First-principles data

[r2SCAN on HSE06 geometries] wurtzite gallium nitride in P63mc, B_Ga–N_i complex, charge +1, spin 1, about Cs symmetry, nucleus: Ga with 4 N at 1.89 to 2.12 Å, 2.12 Å from the atom with the most spin: ⁶⁹Ga nuclear quadrupole coupling eQV_zz/h = 66.2 MHz, net unpaired spin inside the atomic Voronoi polyhedron = 0.017 electrons
[DD-PBE0 on HSE06 geometries] InGaZnO4 in P2/m, N on O's site, Ga and Zn ordered in rows, charge +1, spin 1, on the O site with 2 Ga and 2 Zn at a mean 1.99 Å, about Cs symmetry, nucleus: Ga with 4 O at 1.87 to 2.19 Å and 1 N at 1.95 Å, 1.95 Å from the atom with the most spin (remark: this charge is never the stable one): ⁶⁹Ga nuclear quadrupole coupling eQV_zz/h = 12.0 MHz, net unpaired spin inside the atomic Voronoi polyhedron = -0.007 electrons
[r2SCAN on HSE06 geometries] beta-gallium oxide in C2/m, Cu_Ga defect, charge 0, spin 1, on the Ga site with 6 O at a mean 2.00 Å, about Cs symmetry, nucleus: Ga with 6 O at 1.94 to 2.08 Å, 3.07 Å from the atom with the most spin, mean of 2 alike: ⁶⁹Ga nuclear quadrupole coupling eQV_zz/h = 10.5 MHz, net unpaired spin inside the atomic Voronoi polyhedron = -0.002 electrons